hexagonal LaNiCuSi (space group P6_3mc, No. 186) by r²SCAN → mean atomic volume 18 Å³/atom